Simulation summary

cubic copper indium oxide Cu₆InO₈ in Fm3̄m
functional: r2SCAN+D3(BJ)
E_form: -0.87 eV/atom